* AlGaO₃ (space group No. 155), (112̄0)-plane biaxial strain: -1.2%: GGA-PBEsol cell volume per atom 9.0 Å3/atom